| formula | case | functional | remark | result |
|---|---|---|---|---|
| clean Mo(110) surface | reaction Hf(NMe2)4 → Hf(NMe2)3* + NMe2* (Hf(NMe2)4 = tetrakis(dimethylamido)hafnium) at a full inhibitor layer of trimethoxy(propyl)silane (bound by Si(nPr)(OMe)3 → SiC5H13O2* + CH2O* + ½ H2; 2.0 per nm²), at a gas pressure of 10 Pa, in a 1.54 nm² simulation cell | transition-state theory on optB88-vdW//r2SCAN+rVV10 | not checked against measurements; an unconfirmed saddle; the inhibitors move aside, over an unknown barrier; the product can fall back, so it assumes a further step that takes 1 s; with estimated vibrations | log10 of the net rate per site in s⁻¹ at 150 °C, ignoring competing reactions -15.0; log10 of the net rate per site in s⁻¹ at 250 °C, ignoring competing reactions -15.4; log10 of the net rate per site in s⁻¹ at 350 °C, ignoring competing reactions -16.0 |
| hydroxylated m-ZrO2(-111) with 4.5 bridging OH/nm² | reaction O-H* + Zr(NMe2)4 → O-Zr(NMe2)3* + HNMe2 (Zr(NMe2)4 = tetrakis(dimethylamido)zirconium) at a full inhibitor layer of (dimethylamino)trimethylsilane (bound by SiMe3(NMe2) + H* → SiC3H9* + C2H7N; 3.0 per nm²), at a gas pressure of 10 Pa, in a 1.33 nm² simulation cell | transition-state theory on ωB97M-V//r2SCAN+rVV10 | not checked against measurements; a higher saddle may lie on the way; no saddle was found; the products lie above the transition state; with estimated vibrations | log10 of the net rate per site in s⁻¹ at 150 °C, ignoring competing reactions -38.9; log10 of the net rate per site in s⁻¹ at 250 °C, ignoring competing reactions -32.9; log10 of the net rate per site in s⁻¹ at 350 °C, ignoring competing reactions -28.8 |
| clean Ru(0001) surface | reaction [C2H3O2]* + MoO2Cl2 → Cl* + [C2H3O2]MoO2Cl* at a full inhibitor layer of acetic acid (bound by AcOH → C2H3O2* + ½ H2; 7.6 per nm²), less one molecule per cell,, at a gas pressure of 10 Pa, in a 1.57 nm² simulation cell | transition-state theory on rev-vdW-DF2//r2SCAN+rVV10 | not checked against measurements; from a constrained structure, not a true saddle; the adsorbed precursor is ionized, so this holds only at about one per cell; the product can fall back, so it assumes a further step that takes 1 s; the top may be a constrained point on the way into the layer; with estimated vibrations | log10 of the net rate per site in s⁻¹ at 250 °C, ignoring competing reactions -8.5; log10 of the net rate per site in s⁻¹ at 400 °C, ignoring competing reactions -9.7; log10 of the net rate per site in s⁻¹ at 550 °C, ignoring competing reactions -10.3 |
| OH-terminated amorphous SiO2 (4.1 OH nm⁻²) | reaction O-H* + SiPh(OMe)3 → O-SiPh(OMe)2* + MeOH (SiPh(OMe)3 = trimethoxy(phenyl)silane), at a gas pressure of 10 Pa, in a 1.45 nm² simulation cell | transition-state theory on HSE06-D3(BJ)//r2SCAN+rVV10 | r2SCAN+rVV10 missed its lab check on sticking probabilities; one patch of a glass that a learned potential made; the slab has a lower form | log10 of the net rate per site in s⁻¹ at 150 °C, ignoring competing reactions -6.1; log10 of the net rate per site in s⁻¹ at 250 °C, ignoring competing reactions -4.0; log10 of the net rate per site in s⁻¹ at 350 °C, ignoring competing reactions -4.2; log10 of the net rate per site in s⁻¹ at 450 °C, ignoring competing reactions -4.3 |
| OH-terminated amorphous TiO2 (4.1 OH nm⁻²) | reaction [C4H9S]* + Ru(EtCp)2 → EtCp* + [C4H9S]Ru(EtCp) (Ru(EtCp)2 = bis(ethylcyclopentadienyl)ruthenium) at a full inhibitor layer of butanethiol (bound by BuSH + OH* → C4H9S* + H2O; 2.7 per nm²), at a gas pressure of 10 Pa, in a 1.46 nm² simulation cell | transition-state theory on r2SCAN+rVV10 | not checked against measurements; from a constrained structure, not a true saddle; one patch of a glass that a learned potential made; the constraint may raise the top; the products lie above the transition state; the separated products may be too high; with estimated vibrations | log10 of the net rate per site in s⁻¹ at 150 °C, ignoring competing reactions -16.1; log10 of the net rate per site in s⁻¹ at 250 °C, ignoring competing reactions -13.3; log10 of the net rate per site in s⁻¹ at 350 °C, ignoring competing reactions -11.4 |
| a-Si3N4 surface bearing 4.3 NH2 groups and 4.3 NH groups per nm² | reaction [C5HF6O2]* + MoCl5 → Cl* + [C5HF6O2]MoCl4 at a full inhibitor layer of hexafluoroacetylacetone (enol) (bound by Hhfac + NH2* → C5HO2F6* + NH3; 1.7 per nm²), less one molecule per cell,, at a gas pressure of 10 Pa, in a 1.16 nm² simulation cell | transition-state theory on rev-vdW-DF2//r2SCAN+rVV10 | not checked against measurements; a higher saddle may lie on the way; its edge-sharing tetrahedra may be unusually reactive; one patch of a glass that a learned potential made; other bonds change too; the slab has a lower form; with estimated vibrations | log10 of the net rate per site in s⁻¹ at 250 °C, ignoring competing reactions -9.8; log10 of the net rate per site in s⁻¹ at 400 °C, ignoring competing reactions -7.9; log10 of the net rate per site in s⁻¹ at 550 °C, ignoring competing reactions -6.6 |
| AlN(0001) with every outermost Al atom capped, 75% by NH2 and 25% by NH3 | reaction NH2* + Hacac → acac* + NH3 (Hacac = acetylacetone (enol)), at a gas pressure of 10 Pa, in a 1.00 nm² simulation cell | transition-state theory on ωB97M-V//r2SCAN+rVV10 | r2SCAN+rVV10 missed its lab check on sticking probabilities; an upper limit; from a constrained structure, not a true saddle; the polar slab has an unscreened field; with estimated vibrations | log10 of the net rate per site in s⁻¹ at 150 °C, ignoring competing reactions -40.8; log10 of the net rate per site in s⁻¹ at 250 °C, ignoring competing reactions -33.0; log10 of the net rate per site in s⁻¹ at 350 °C, ignoring competing reactions -27.7; log10 of the net rate per site in s⁻¹ at 450 °C, ignoring competing reactions -23.8 |
| clean W(110) surface | reaction Hf(NMe2)4 → C8H23HfN4* + H* (by C-H scission; Hf(NMe2)4 = tetrakis(dimethylamido)hafnium) at a full inhibitor layer of benzenethiol (bound by PhSH → C6H5* + S* + ½ H2; 2.0 per nm²), at a gas pressure of 10 Pa, in a 1.48 nm² simulation cell | transition-state theory on r2SCAN+rVV10 | not checked against measurements; a product has no bond to the surface, and might desorb; an unconfirmed saddle; assumes that the H is carried off; with estimated vibrations | log10 of the net rate per site in s⁻¹ at 150 °C, ignoring competing reactions 0.4; log10 of the net rate per site in s⁻¹ at 250 °C, ignoring competing reactions -1.0; log10 of the net rate per site in s⁻¹ at 350 °C, ignoring competing reactions -1.9 |
| OH-terminated amorphous Al2O3 (7.2 OH nm⁻²) | reaction [C4H10N]* + MoO2Cl2 → Cl* + [C4H10N]MoO2Cl at a full inhibitor layer of butylamine (bound by BuNH2 + OH* → C4H10N* + H2O; 3.6 per nm²), at a gas pressure of 10 Pa, in a 1.11 nm² simulation cell | transition-state theory on rev-vdW-DF2//r2SCAN+rVV10 | not checked against measurements; from a constrained structure, not a true saddle; one patch of a glass that a learned potential made; the separated products may be too high; the slab has a lower form; with estimated vibrations | log10 of the net rate per site in s⁻¹ at 250 °C, ignoring competing reactions -8.0; log10 of the net rate per site in s⁻¹ at 400 °C, ignoring competing reactions -6.4; log10 of the net rate per site in s⁻¹ at 550 °C, ignoring competing reactions -5.3 |
| Ge(100)-(2×1), with one H on each dimer atom | reaction GeCl4 → GeCl3* + Cl*, 1.28 nm² cell, gas at 10 Pa | transition-state theory on HSE06-D3(BJ)//r2SCAN+rVV10 | r2SCAN+rVV10 missed its lab check on sticking probabilities; from a constrained structure, not a true saddle; the product can fall back, so it assumes a further step that takes 1 s; with estimated vibrations | log10 of the net rate per site in s⁻¹ at 150 °C, ignoring competing reactions -7.2; log10 of the net rate per site in s⁻¹ at 250 °C, ignoring competing reactions -5.7; log10 of the net rate per site in s⁻¹ at 350 °C, ignoring competing reactions -5.2; log10 of the net rate per site in s⁻¹ at 450 °C, ignoring competing reactions -6.0 |
| Si(100)-2×1:Cl, with a single Cl on every dimer atom | reaction Si2H6 → SiH2(SiH3)* + H* (opening one of the surface's Si-Si bonds), at a gas pressure of 10 Pa, in a 1.18 nm² simulation cell | transition-state theory on HSE06-D3(BJ)//r2SCAN+rVV10 | r2SCAN+rVV10 missed its lab check on sticking probabilities; a higher saddle may lie on the way; a lower, reacted state exists; the product can fall back, so it assumes a further step that takes 1 s; with estimated vibrations | log10 of the net rate per site in s⁻¹ at 150 °C, ignoring competing reactions -21.4; log10 of the net rate per site in s⁻¹ at 250 °C, ignoring competing reactions -18.0; log10 of the net rate per site in s⁻¹ at 350 °C, ignoring competing reactions -17.1; log10 of the net rate per site in s⁻¹ at 450 °C, ignoring competing reactions -16.5 |
| bare NiAl(110) | reaction RuCp2 → C10H9Ru* + H* (by C-H scission; RuCp2 = bis(cyclopentadienyl)ruthenium), 0.92 nm² cell, gas at 10 Pa | transition-state theory on rev-vdW-DF2//r2SCAN+rVV10 | this method missed its lab check on sticking probabilities; assumes that the H is carried off | log10 of the net rate per site in s⁻¹ at 150 °C, ignoring competing reactions -2.2; log10 of the net rate per site in s⁻¹ at 250 °C, ignoring competing reactions -1.7; log10 of the net rate per site in s⁻¹ at 350 °C, ignoring competing reactions -1.3; log10 of the net rate per site in s⁻¹ at 450 °C, ignoring competing reactions -1.0 |
| Si0.5Ge0.5(100)-(2×1), with one H on each dimer atom | reaction Ge-H* + BCl3 → Ge-Cl* + BHCl2, 1.22 nm² cell, gas at 10 Pa | transition-state theory on r2SCAN+rVV10 | this method missed its lab check on sticking probabilities; one random arrangement of the alloy | log10 of the net rate per site in s⁻¹ at 150 °C, ignoring competing reactions -3.3; log10 of the net rate per site in s⁻¹ at 250 °C, ignoring competing reactions -2.6; log10 of the net rate per site in s⁻¹ at 350 °C, ignoring competing reactions -2.1; log10 of the net rate per site in s⁻¹ at 450 °C, ignoring competing reactions -1.7 |
| clean TiN(100) | reaction Ru(EtCp)(dmpd) → Ru(EtCp)* + dmpd* (Ru(EtCp)(dmpd) = (2,4-dimethylpentadienyl)(ethylcyclopentadienyl)ruthenium) at a full inhibitor layer of pyridine (bound by pyridine → C5H4N* + ½ H2; 4.5 per nm²), less one molecule per cell,, at a gas pressure of 10 Pa, in a 1.78 nm² simulation cell | transition-state theory on optB88-vdW//r2SCAN+rVV10 | not checked against measurements; a structure isn't fully relaxed; from a constrained structure, not a true saddle; its electronic state is in doubt; the final products' energy is unknown; with estimated vibrations | log10 of the net rate per site in s⁻¹ at 150 °C, ignoring competing reactions -76.9; log10 of the net rate per site in s⁻¹ at 250 °C, ignoring competing reactions -62.5; log10 of the net rate per site in s⁻¹ at 350 °C, ignoring competing reactions -52.7 |
| clean Cu(110) surface | reaction HfCl4 → HfCl3* + Cl*, at a gas pressure of 10 Pa, in a 1.08 nm² simulation cell | transition-state theory on rev-vdW-DF2//r2SCAN+rVV10 | this method missed its lab check on sticking probabilities; the product can fall back, so it assumes a further step that takes 1 s; the saddle may be that of another motion | log10 of the net rate per site in s⁻¹ at 150 °C, ignoring competing reactions -3.9; log10 of the net rate per site in s⁻¹ at 250 °C, ignoring competing reactions -2.9; log10 of the net rate per site in s⁻¹ at 350 °C, ignoring competing reactions -2.4; log10 of the net rate per site in s⁻¹ at 450 °C, ignoring competing reactions -3.4 |
| OH-terminated amorphous HfO2 (6.7 OH nm⁻²) | reaction Hf(NMe2)4 → HfC8H24N4(H)* (in which the surface's O-H bond parts, with what it took from the surface in brackets; Hf(NMe2)4 = tetrakis(dimethylamido)hafnium) at a full inhibitor layer of pivalic acid (bound by tBuCOOH + OH* → C5H9O2* + H2O; 3.3 per nm²), less one molecule per cell,, at a gas pressure of 10 Pa, in a 1.19 nm² simulation cell | transition-state theory on r2SCAN+rVV10 | not checked against measurements; a product has no bond to the surface, and might desorb; an unconfirmed saddle; one patch of a glass that a learned potential made; the product can fall back, so it assumes a further step that takes 1 s; with estimated vibrations | log10 of the net rate per site in s⁻¹ at 150 °C, ignoring competing reactions -15.2; log10 of the net rate per site in s⁻¹ at 250 °C, ignoring competing reactions -16.3; log10 of the net rate per site in s⁻¹ at 350 °C, ignoring competing reactions -17.0 |